First-principles data

HSE06 run on Al1 Ca2 Ga1 O5 (Cm) finished: atomic volume = 11.8 Å³/atom
PET-MAD-S 1.6 (machine-learned potential) run on Au2 Ga1 In1 Zn1 (P3m1) finished: Voigt–Reuss–Hill shear modulus = 6.11 GPa, Young's modulus E in the Hill approximation = 17.83 GPa, second-order elastic constant C11 = 100.7 GPa, second-order elastic constant C12 = 93.11 GPa, second-order elastic constant C13 = 64.55 GPa, second-order elastic constant C33 = 68.37 GPa
HSE06 run on TaPO5 (P4/nmm) finished: calculated band gap Eg = 5.62 eV
r2SCAN run on Ba1 Ga2 Ni2 (I4/mmm) finished: ρλ product along [001] = 28.96 10⁻¹⁶ Ω m²
LDA run on InAl4P3As2 (I-4m2) finished: second-order elastic constant C13 = 60.23 GPa, second-order elastic constant C33 = 115.5 GPa, second-order elastic constant C44 = 53.65 GPa, Poisson's ratio (Hill) = 0.274, estimated Vickers hardness (empirical correlation) = 6.370 GPa, speed of sound (longitudinal, polycrystalline) = 6.189 km/s
rigid-ion Morse (force field) run on Ca1 O4 Sn1 Sr1 (Pmc2₁) finished: Voigt–Reuss–Hill shear modulus = 56.18 GPa, Young's modulus E in the Hill approximation = 144.8 GPa, highest zone-center phonon frequency of the computed cell = 701.2 cm^-1, formation energy referenced to the Pbam phases of Ca₂SnO₄ and Sr₂SnO₄ = 10.71 meV atom⁻¹, Poisson's ratio (Hill) = 0.288, speed of sound (longitudinal, polycrystalline) = 6.014 km/s
PBEsol run on Ca1 Pb1 Sr2 Te4 (P2/m), +1.5% [001] uniaxial strain (remark: without LO-TO splitting) finished: highest phonon wavenumber at q = 0 (without LO–TO splitting) = 175 cm^-1
MACE-MPA-0 (machine-learned potential) run on CdHgZn2S4 (R3m) finished: bulk modulus B0 = 57 GPa